Simulation summary

Within transition-state theory on HSE06-D3(BJ)//r2SCAN+rVV10, the reaction O-H* + PH3 → O-PH2* + H2 on dehydrated amorphous SiO2 with 1.4 free OH groups per nm² and strained, exposed Si atoms (1.45 nm² supercell, gas pressure 10 Pa) (remark: r2SCAN+rVV10 missed its lab check on sticking probabilities; one patch of a glass that a learned potential made; other bonds change too; the slab has a lower form; with estimated vibrations) is found to have a log10 of the rate constant from the adsorbed state in s⁻¹ at 250 °C of -20.0.